formula & symmetry & system & functional & remark & result \\
\hline
BiTa7O19 & P-6c2 & W on Ta's site, site 2c at 1/3 2/3 0 & r2SCAN with HSE06 band edges & - & FWHM at 300 K of the luminescence from hole capture by a centre of charge 0 0.61 eV \\
filled skutterudite PrOs4As12 & - & 189Os nuclear gamma resonance (NGR) spectrum & r2SCAN & - & e²qQ for Os 10.63 mm/s; V_zz(Os) 14.9 ×10²¹ V/m²; EFG asymmetry (Os) 0.00 \\
CaLaPt & Amm2 & - & r2SCAN & - & V_zz(Pt) -33.7 ×10²¹ V/m²; EFG asymmetry (Pt) 0.32 \\
Cu4AuZn8 & I4/mmm & - & r2SCAN & - & V_zz(Au) -1.38 ×10²¹ V/m²; EFG asymmetry (Au) 0.00 \\
FeGaTeO6 & P-31c & - & r2SCAN + SOC & - & iron orbital moment m_orb for S ∥ c 0.015 Bohr magnetons; Fe orbital moment for magnetization along [1 −1 0] 0.017 Bohr magnetons \\
InS & P6_3/mmc & - & r2SCAN + SOC & - & Seebeck tensor component S_aa at 600 K without doping -916 μV K⁻¹; Seebeck coefficient S_c of the undoped material at 600 K 11 μV K⁻¹; Seebeck coefficient S_c of the undoped material at 900 K 13 μV K⁻¹ \\
MnRhCuAu & I-4m2 & - & r2SCAN & - & V_zz(Au) 17.9 ×10²¹ V/m²; EFG asymmetry (Au) 0.00 \\
BaPt4Si4 & I4/m & - & r2SCAN & - & V_zz(Pt) 28.6 ×10²¹ V/m²; EFG asymmetry (Pt) 0.10 \\
YCrFe11 & Imm2 & - & r2SCAN + SOC & - & yttrium orbital moment m_orb for S ∥ c -0.007 Bohr magnetons; chromium orbital moment m_orb for S ∥ c -0.023 Bohr magnetons; Y orbital moment for magnetization along the a axis -0.006 Bohr magnetons \\
MnNiP & P-62m & - & r2SCAN + SOC & - & magnetocrystalline anisotropy coefficient 0.36 MJ/m³; magnetic anisotropy energy (MAE) 0.079 meV per magnetic atom \\
Na2Mn2SnS6 & C2/m & - & r2SCAN + SOC & - & Mn orbital moment for magnetization along [1 0 −0.91] -0.005 Bohr magnetons; Mn orbital moment for magnetization along [1 0 0.93] 0.005 Bohr magnetons \\
ZrGe on InAlAs2(001) & - & - & r2SCAN & - & interface energy E_int 0.37 J/m2 \\
Pb2HgO2Cl2 & C2/m & - & r2SCAN+rVV10 & - & rms vibrational amplitude of lead along a single axis at T = 0 K 0.038 Å; rms vibrational amplitude of mercury along a single axis at T = 0 K 0.038 Å; rms vibrational amplitude of oxygen along a single axis at T = 0 K 0.059 Å; rms vibrational amplitude of chlorine along a single axis at T = 0 K 0.068 Å \\
CuAu-type CuInSe2 & - & - & HSE06 + SOC & - & intrinsic electron or hole concentration at 600 K 2.6e+16 per cm³; intrinsic electron or hole concentration at 900 K 4.2e+17 per cm³ \\
α-GeTe & R3m & - & r2SCANh & - & elastic modulus C33 29.2 GPa; elastic modulus C44 27.9 GPa; elastic modulus C66 35.6 GPa \\
LiMn2F7 & C2/c & - & r2SCAN+U shifted to the HSE06 gap & - & calculated blueshift of the absorption onset from the bandgap 0.12 eV; ideal solar cell efficiency η (thickness L = 0.5 μm, direct absorption) 1.5 % \\
BiTeSe3 & P2_1/m & p-type conduction & r2SCAN + SOC & The undoped crystal's own electrons and holes change the coefficient by 10 μV/K or more up to 10²¹ per cm³ at 300 K, up to 10²¹ at 600 K and up to 10²¹ at 900 K, and the second set's often at heavier doping and lower temperature too. Those values, of which some even have their sign reversed, hang on the overlap, and on giving electrons and holes the same relaxation time. r2SCAN can close a real gap. HSE06 gives these bands no gap & S (300 K, doping 1e+18 cm⁻³) 0 μV K⁻¹; S (300 K, doping 1e+19 cm⁻³) 0 μV K⁻¹; S (300 K, doping 1e+20 cm⁻³) 1 μV K⁻¹ \\
I41md TaAs(001) on R-3m Ge4As2Te7(0001) & - & - & r2SCAN+rVV10 & - & minimum distance across the interface d_min 3.49 Å; interface dipole potential step ΔV -0.01 eV \\
KAg2SbS4 & I-42m & geometry from r2SCAN plus rVV10 nonlocal correlation & G₀W₀@r2SCAN, plus r2SCAN's shift by spin-orbit coupling & - & calculated band gap E_g 1.6 eV \\
GaN–amorphous Sr0.7Si0.3O1.3 interface & - & - & r2SCAN & a learned potential made the glass & mass density of the insulator 3.875 g/cc; gate dielectric optical permittivity ε_opt 2.813 \\
CdSO4·H2O & P2_1/c & evaluated at temperature T = 300 K & r2SCAN & - & heat-capacity-weighted anharmonic linewidth-to-frequency ratio in percent 3.6 \\
Mg(0001)/monolayer PbI2 & - & - & r2SCAN+rVV10 with HSE06 band edges & this method failed a lab check: a barrier's change between two contacts, against spectra & n-SBH -0.399 eV \\
Ni8Zn2Sn & C2/m & - & r2SCAN + SOC & - & magnetocrystalline anisotropy coefficient 0.38 MJ/m³; magnetic anisotropy energy (MAE) 0.038 meV per magnetic atom; μ₀H_K 4.6 T; magnetic hardness parameter κ 3.34; theoretical (BH)_max 9 kJ/m³ \\
schafarzikite-type ZnSb2O4 & - & Zn-site Ni (Ni_Zn), in the growth limit that most favours this defect & r2SCAN with HSE06 band edges & - & formation energy (E_F = E_g/2) 0.04 eV \\
Ba2Pt6GeB & R-3m & - & r2SCAN & - & V_zz(B) 0.20 ×10²¹ V/m² \\
Ba3Au2Sn3 & Cmcm & - & r2SCAN & - & V_zz(Au) 39.2 ×10²¹ V/m²; EFG asymmetry (Au) 0.34; abs(C_Q) for Au 518 MHz; maximum gold nuclear quadrupole resonance (NQR) frequency 264 MHz \\
a-Bi0.35La0.05Te0.6O1.8 & - & - & r2SCAN+U with HSE06's shift & a learned potential made the glass & calculated band gap energy by the Tauc method 3.428 eV; refractive index at a wavelength of 633 nm 2.247 \\
monoclinic AlNbO4 & C2/m & Nb interstitial (Nb_i), in the growth limit that most favours this defect & r2SCAN with HSE06 band edges & - & formation energy (E_F = E_g/2) 1.20 eV \\
MnFe14Ge & Cmmm & - & r2SCAN + SOC & - & m_orb(Mn) for M ∥ b 0.002 Bohr magnetons; manganese orbital moment m_orb for S ∥ c 0.005 Bohr magnetons \\
EuMn(CO3)2 & R-3 & - & r2SCAN+U & - & Curie–Weiss θ -6.6 K \\
Cr3Pd2 & C2/m & - & r2SCAN & - & V_zz(Pd) -3.73 ×10²¹ V/m²; EFG asymmetry (Pd) 0.98; abs(C_Q) for Pd 59.6 MHz; maximum palladium nuclear quadrupole resonance (NQR) frequency 15.8 MHz \\
Rb2GdYSe4 & P-3m1 & - & r2SCAN + SOC & - & Gd orbital moment for magnetization along [0.10 0.19 1] 0.020 Bohr magnetons; Gd orbital moment for magnetization along the a axis 0.018 Bohr magnetons \\